Ba$_3$SrSn$_2$O$_8$ (Amm2) by HSE12 (remark: doubtful: it includes the strain energy of another functional's geometry) -> Ba$_2$SnO$_4$–Sr$_2$SnO$_4$ mixing energy (I4/mmm endmembers as reference) 7.946 meV per atom